Calculated properties

When NbHfS4 (#187) is calculated with r2SCAN+D3(BJ), the lowest optical phonon at the zone centre (negative if imaginary) is 22.45 cm⁻¹.
We ran PBEsol on rock-salt zirconium carbide (#225) (remark: without LO-TO splitting) and found that its top optical phonon is 442 cm-1. Measurements on it find a zone-centre TO phonon of 13 THz (zone-centre optical mode, TO and LO not distinguished).
When Sn3Pb3S2Se4 (#5) (+0.5% biaxial strain in the (010) plane) is calculated with PET-OMat-S (machine-learned potential), the volume is 28 Å³/atom.
When Ti2AgZnGa2 (P-6m2) (at 12 GPa) is calculated with HSE06 (remark: without LO-TO splitting), the top optical phonon is 285 cm-1.
When Ba3BeN2O (#123) is calculated with HSE06, the lattice constant a is 4.043 Å, the lattice constant c is 8.791 Å, the density is 5.374 g/cm³ and the mean distance to the nearest neighbour is 2.181 Å.
We ran optPBE-vdW on RbAuICl (R3m) (remark: doubtful: it relaxed to a cell whose proportions differ from the given one's by over 8%) and found that its hole mass (harmonic mean over directions) is 1.733 m_e.
When hcp Zn (P63/mmc) (started as Cmcm) is calculated with r²SCAN, the resistivity from phonons at 300 K (in the basal plane) is 5.923 μΩ cm, the resistivity from phonons at 300 K (along c) is 6.967 μΩ cm, the electron-phonon coupling constant λ is 0.461 and the electrons' mean free path at 300 K is 16.38 nm. As measured, it has a resistivity of 5.8 μΩ cm (in the basal plane, heading says room temperature, text says near 0 C), a resistivity of 6 μΩ cm (along c, heading says room temperature, text says near 0 C) and an electron–phonon coupling constant of 0.38 (hcp).
When AgInSn (Ima2) is calculated with r2SCAN+rVV10, the energy of formation is 0.0 eV/atom.